Computed values

- BAl2As2Sb [Imm2]: PBEsol (remark: doubtful) average electron effective mass 0.33 mₑ
- ZnGeTi2O6 [R3], -2% biaxial strain in the (0001) plane: mBJ (remark: doubtful) average electron effective mass 3.24 mₑ